formula  symmetry  case  theory  remark  result
amorphous gallium zinc oxide with an atomic Ga:Zn ratio of 1:1  -  O atom (bonded to 3 Ga and 1 Zn; to 2 Ga and 1 Zn without the defect; 2.47 Å from the defect) at an O vacancy holding one H (charge -1; as H on metal; the missing O was bonded to 2 Ga and 1 Zn; nearest metals Zn at 1.7 Å, Ga at 1.9 Å, Zn at 2.5 Å, Zn at 3.0 Å and Ga at 3.1 Å)  DFT-r2SCAN  not checked against measurements; a learned potential made the glass; metals trap two of the electrons; includes a lasting rearrangement of the glass; without the cell's charged background, about 0.2 eV higher per unit of positive charge; with the core hole its sign may differ  initial-state O 1s core-level shift (CLS) from the mean O binding energy in the defect-free film 0.36 eV; O 1s binding energy shift in the initial-state approximation, relative to the same atom without the defect 0.46 eV
thermal ALD of NiSi on Ni/Si-terminated NiSi(010) (axes b < a < c) from Ni(CH2CHCH2)2, then SiH4  -  doses: 10 Pa for 2 s then 100 Pa for 10 s, with 5 s purges  a mean-field microkinetic model on RPBE//rev-vdW-DF2 (worse than guessing on published processes)  this model missed its lab check; growth from the precursor alone may be false; the precursor already loosens a ligand as it lands; the model has no sink for the precursor's carbon, so any that stays limits growth; no sign that the precursor is stable; saturation is unsure, as dense layers rebuild the surface  top of the ALD temperature window over a 50 to 400 °C sweep 75 °C
reaction RuCp2* → Ru(Cp)* + (Cp)* on Al-terminated RuAl(100) precovered with 2.5 (Cp) per nm²  -  1.61 nm² cell  harmonic transition-state theory on optB88-vdW//rev-vdW-DF2  the same calculation in rev-vdW-DF2 missed its lab check on clean surfaces' barriers; only an estimate, as no saddle converged; may be too fast, as any rise to the separated fragments isn't counted  decadic logarithm of the forward rate coefficient in s⁻¹ at 200 °C -15.6; decadic logarithm of the forward rate coefficient in s⁻¹ at 300 °C -10.8; decadic logarithm of the forward rate coefficient in s⁻¹ at 400 °C -7.4; log10 of the reactive sticking probability at 300 °C, assuming no blocking by the layer -20.3
superlattice of alternating (001) layers of rock-salt MgO and ZnO  -  2 and 2 cation planes in turn, stress-free, space group P4/nmm  r2SCAN+rVV10  not checked against measurements  CN_eff(Zn) 6; maximum Zn displacement from the ideal position 0.00 angstrom; maximum O displacement from the ideal position 0.02 angstrom
Fe adatom on a free-standing 1T-SnS2 monolayer with a nearest-neighbour S divacancy across the layer, one vacancy in the top and one in the bottom face  -  at its deepest site  r2SCAN+rVV10  a lower state that displaces an atom of the sheet isn't counted  normal distance to the central plane of the 2D layer 0.95 angstrom; Bader charge of Fe 0.41 e; Hirshfeld magnetic moment of Fe 1.92 μB; M_tot 2 μB; nearest-neighbor Fe–S distance 2.23 angstrom; nearest-neighbor Fe–Sn distance 2.46 angstrom
TMS-functionalized SiO2(101) (α-cristobalite, 2.4 OTMS and 2.4 OH per nm²)  -  band of the antisymmetric C-H stretch of CH3 bonded to Si (5 modes per cell) at the reacting site after the step O-H* + HfCl4 → O-HfCl3* + HCl, 1.6 nm² cell  rev-vdW-DF2  one of several forms of this termination; the product may have lower forms  ⟨d⟩ of the stretching bonds 1.101 angstrom
O monovacancy close to the am-SiO2/beta-Ga2O3(-201) heterointerface  -  1.7 Å into the β-Ga2O3 from interface 1, total charge 0, reaction: the O vacancy + H2 → 2 H on its cations  RPBE  one path at one site in one model; not checked against measurements  energy of the transition state with respect to the neutral site plus free H2 2.66 eV; final-state energy, EFS, with the bare neutral site and H2 in the gas phase as the energy zero 1.02 eV
bare θ-TaN(0001), ending in Ta  -  surface Ta atom (bonded to H and 3 N, and to C of the adsorbate; level with the adsorbate-free surface's top heavy atom) beside reacted HCOOH (split into CH2O (on Ta) and O (on Ta)), coverage 1.12 per nm²  r2SCAN ΔSCF on r2SCAN+rVV10 geometries  its lab check passed, but had no case like this; the surface is metastable, as it has a lower form; its calibration, in a metal, may not carry over; other products may be lower  Ta 4f7/2 core-level binding energy (CLBE, Fermi-level reference, aligned to one measured peak) 22.78 eV
polar Pca2_1 Hf0.5Zr0.5O2(001) slab between the (110) faces of two tungsten electrodes shorted together  -  8 cation planes thick, ordered alloy, bcc W strained to fit the film, abrupt single-domain model, polarization counted from cubic fluorite, with Ta in place of all the outermost cations and 1/2 O added for each outermost cation at its top interface, polarized away from the top interface  PBEsol on r2SCAN+rVV10 geometries  not checked against measurements  out-of-plane E-field in the film (negative if depolarizing) -0.1 MV/cm
cubic boron monoarsenide  F-43m  vacancy-As pair (VB–AsB), in its lowest form at each charge  DFT-HSE06  not checked against measurements  lowest principal elastic dipole moment at charge -1 and EF = Ev (positive sign: defect expands the lattice) 6.3 eV; median eigenvalue of Pij for q = -1 and EF = Ev (positive = lattice expansion) 12.4 eV; elastic dipole tensor, max. principal value (q = -1, EF at VBM, > 0 for expansion) 14.8 eV
bcc W Σ3 (112)[1-10] coherent twin boundary with Mg at the boundary  -  substituting for W, 1.36 solute atoms per nm²  DFT-r2SCAN  -  nearest-neighbor Mg-W distance (shortest) 2.73 angstrom; magnesium solute charge by Bader partitioning 1.58 e; change in grain boundary normal expansion with respect to the clean boundary 0.00 angstrom
rock-salt magnesium monoxide  -  Ga-F pair (GaMg–FO), charge +1, spin 1/2, about C4v symmetry  DD-PBE0 on HSE06 geometries  this charge is never the stable one  summed spin population Σρ(F) 0.10 electrons; summed spin population Σρ(Ga) 0.42 electrons; summed spin population Σρ(Mg) 0.07 electrons; summed spin population Σρ(O) 0.41 electrons
amorphous indium gallium oxide with an atomic In:Ga ratio of 3:1  -  In atom (bonded to 6 O; 3.51 Å from the defect) at an O vacancy holding two H (charge 0; as two H on metals; the missing O was bonded to 2 In and 2 Ga; nearest metals Ga at 1.8 Å, In at 2.3 Å, Ga at 2.5 Å, In at 2.6 Å and Ga at 3.5 Å)  DFT-r2SCAN  not checked against measurements; a learned potential made the glass; with the core hole its sign may differ  initial-state In 1s core-level shift (CLS) from the mean In binding energy in the defect-free film -0.32 eV; In 1s binding energy shift in the initial-state approximation, relative to the same atom without the defect 0.06 eV
Mo thermal ALD on Mo(110) (precursor: Mo(C5H5)2H2, reactant: O2)  -  doses: 10 Pa for 2 s then 100 Pa for 10 s, with 5 s purges  a mean-field microkinetic model on RPBE//rev-vdW-DF2 (worse than guessing on published processes)  this model missed its lab check; the growth of metal is probably false, as such processes give oxides; the precursor already loosens a ligand as it lands; the model has no sink for the precursor's carbon, so any that stays limits growth; saturation is unsure, as dense layers rebuild the surface; no growth of Mo, with solid Mo4O11 favoured; that may be false, as this functional puts deposition too far uphill  net per-cycle Mo growth at 100 °C 0.00 atoms/nm²
isolated Mo adatom on Ag(111) at an A step (square microfacet)  -  -  transition-state theory on r2SCAN+rVV10  this method missed its lab check on barriers; the adatom is metastable, as it's lower once it enters or rearranges the surface  hop frequency per pathway along the bottom of the step at 25 °C 9.3e+07 s⁻¹; hop frequency per pathway along the bottom of the step at 100 °C 7.2e+08 s⁻¹; hop frequency per pathway along the bottom of the step at 250 °C 7.5e+09 s⁻¹; hop frequency per pathway along the bottom of the step at 400 °C 2.7e+10 s⁻¹
amorphous InGaZnO4 with a surface OH density of 6.9 nm⁻²  -  reaction O-H* + GaMe3 → O-GaMe2* + CH4 (first ligand exchange), 1.16 nm² cell  rev-vdW-DF2//r2SCAN+rVV10  r2SCAN+rVV10 missed its lab check on barriers; one patch of a glass that a learned potential made  ΔE‡ relative to the adsorbed reactants 0.56 eV; ΔE‡ relative to separated reactants -0.53 eV; transition-state energy relative to the adsorbed products 1.62 eV